Computed values

## MgCd2ZnO4 (space group P3m1)
PBEsol results
lowest optical phonon at the zone centre (negative if imaginary): 36.96 cm⁻¹

## FeCoNi (space group I4mm)
PET-OMat-S (machine-learned potential) results
lowest optical phonon at the zone centre (negative if imaginary): 146.5 cm⁻¹